Computed values

When monoclinic CaSi2O5 is calculated with HSE06+BSE, the binding energy of the lowest Q = 0 exciton is 0.759 eV and the n(589 nm) with excitonic effects is 1.762.